Task: estimate the GGA-PBEsol result for a neutral sulfur antisite on the platinum site in PtSTe [P2<sub>1</sub>/m, #11] (24-atom cell, from the pure elements).
Answer: defect formation energy 1.64 eV